At the r2SCAN+U level, Sr₇Cu₈InO₁₆ in I4̄m2, #119 shows a bulk elastic modulus of 118 GPa.